DFT results

Within r2SCAN, the NbTa5N6 (10-10) surface (P-62m, no. 189) (thickness t = 4.5 Å) (remark: doubtful: it includes the strain energy of another functional's geometry) is found to have a surface energy γ of 3.6 J/m2.

the MgCaS2 (10-10) surface (R-3m, no. 166) (thickness t = 6.7 Å) was studied in PBE, where its calculated Eg (direct) equals 1.865 eV.

Sn substituting for Sb in a sheet of BiSbTe3 (1 out of 4) was studied in HSE06, where its calculated largest spacing between adjacent energy levels near the Fermi level equals 0.760 eV and its calculated electronic gap between occupied and empty levels equals 0.000 eV.

SnCa (Cmcm, no. 63) was studied in LDA, where its density of states within about 0.2 eV of the Fermi energy equals 0.500 states/eV per atom.

Mn substituting for Ru in Ru2CoSn (Fm-3m) (1 in 16) was studied in PBE, where its density of states within about 0.4 eV of the Fermi energy equals 1.329 states/eV per atom, its spin polarization around the Fermi energy equals -34.98 % and its largest local magnetic moment (spin contribution) equals 3.201 Bohr magnetons.

Within LDA, the Mo3NaS3 (0001) surface (P63/m, no. 176) (thickness t = 4.4 Å) (remark: doubtful: the gap is so narrow that the bands may be crossed or inverted) is found to have a calculated E_gap of 0.1 eV.

Within PBEsol, Pd substituting for Au in Ti6IrAu (Pm-3) (1 in 4) is found to have a length of lattice vector a of 4.989 Å, a mean distance between the dopant and its 12 nearest neighbours of 2.782 Å and a lattice volume change on a per-atom basis of -0.324 %.

TiGeSi (Fdd2, no. 43) was studied in PBE, where its calculated E_gap equals 0.0 eV.

ZrTiSn3Se10 (Cm) was studied in r²SCAN+D3(BJ), where its average distance from Zr to its 6 nearest neighbors equals 2.703 Å and its average distance from Ti to its 6 nearest neighbors equals 2.595 Å.

Cs2PdF6 (Fm-3m) was studied in LDA (remark: doubtful), where its harmonic mean of the directional hole effective masses equals 5.313 m_e.

Within revPBE, the (010) surface of Ge2STe (Cm) (8.1 Å film) (remark: doubtful: it includes the strain energy of another functional's geometry) is found to have a surface energy γ of 0.2 J/m2.

Ni6Pt3Fe2Mn (Pmm2, no. 25) was studied in RPBE, where its density of states within about 0.4 eV of the Fermi energy equals 0.809 states/eV per atom, its spin polarization around the Fermi energy equals -35.26 % and its largest local magnetic moment (spin contribution) equals 3.486 Bohr magnetons.